With DFT (PBE), we obtain for a sheet of FeSe (+3% biaxial strain in its plane) (remark: doubtful) a calculated Eg of 0.00 eV. With WC, we obtain for HfVNb2N4 (space group P2/m) a density of electronic states g(E) within roughly 0.2 eV on either side of the Fermi level of 0.535 states/eV per atom.